Simulation summary

Hf4Si2GeZn [P-6m2, no. 187] was studied in HSE06, where its E_form equals -0.37 eV per atom. Within r²SCAN+rVV10, Sn5Ge3O8 [P4mm] (P4mm order with 33% unlike pairs) is found to have an E_form of -1.33 eV per atom. Within LDA, LiScZr2O6 [R3, no. 146] (remark: doubtful: it includes the strain energy of another functional's geometry) is found to have an E_form of -3.58 eV per atom. Within HSE06, Cu2GeSeS2 [Cc] is found to have an E_form of -0.40 eV per atom. W4SeTe7 [P3m1] was studied in rSCAN (remark: doubtful: it includes the strain energy of another functional's geometry), where its E_form equals -0.14 eV per atom. Within PBEsol, CoPtIr2Si4 [Pm, no. 6] is found to have an E_form of -0.71 eV per atom. In4N2PAs [Amm2, no. 38] was studied in LDA (remark: doubtful: it includes the strain energy of another functional's geometry), where its E_form equals -0.03 eV per atom. Within LDA, V2W4C3N3 [P3m1] is found to have an E_form of -0.60 eV per atom. Within PBEsol, Cu2HgGeS2Te2 [C2, no. 5] is found to have an E_form of -0.19 eV per atom. Within PET-MAD-S 1.6+D3(BJ) (machine-learned potential), C5H5FBrN [P21/m, no. 11] is found to have an E_form of -0.30 eV per atom. Zr2TiPd2Si3 [Cmc21, no. 36] was studied in r2SCAN, where its E_form equals -0.93 eV per atom. Pd2Pt6Zr [Imm2, no. 44] was studied in HSE06, where its E_form equals -0.61 eV per atom. Within HSE06, VNiSi3 [P2/m, no. 10] (remark: doubtful: the cell isn't fully relaxed) is found to have an E_form of -0.25 eV per atom. Within MACE-MPA-0 (machine-learned potential), TiCr2Pd9 [P4/mmm, no. 123] is found to have an E_form of -0.28 eV per atom. Sc2Ag [I4/mmm, no. 139] was studied in RPA@r²SCAN, where its E_form equals -0.13 eV per atom. Al2B5N4P3 [R3m] was studied in SOGGA (remark: doubtful: it includes the strain energy of another functional's geometry), where its E_form equals -0.48 eV per atom.